First-principles data

Formula, Case, Functional, Remark, Result
the reaction Zn(Me-amd)* → Zn* + Me-amd* on Ru(0001), "Me-amd: N,N'-dimethylacetamidinate", r2SCAN+rVV10//rev-vdW-DF2, the same calculation in rev-vdW-DF2 missed its lab check, activation barrier from the adsorbed reactant 0.05 eV
reaction Rh(acac)(CO)2* → Rh(CO)2* + acac* on Rh(111) precovered with 5.1 H per nm², "1.57 nm² cell, acac: acetylacetonate", rev-vdW-DF2, this method missed its lab check on clean surfaces' barriers; DFT didn't follow the whole path, "activation barrier from the adsorbed reactant 1.04 eV; energy of the transition state relative to the gas-phase reactant -2.13 eV; energy of the transition state less that on the clean surface, both relative to the gas 0.19 eV"